Calculations on Si substituting for Fe in FeB in Cmcm (1 in 12) with PBEsol+DMFT yield a maximum dynamically screened moment of a d shell in the paramagnetic state of 0.706 Bohr magnetons and a largest unscreened (instantaneous) d-shell local moment of 1.786 Bohr magnetons.